Calculated properties

rVV10 run on C28F14S2 (P-1) finished: Hill-averaged shear modulus G_H = 4.06 GPa, VRH-averaged elastic modulus E = 11.02 GPa, isotropic Poisson ratio (VRH) = 0.357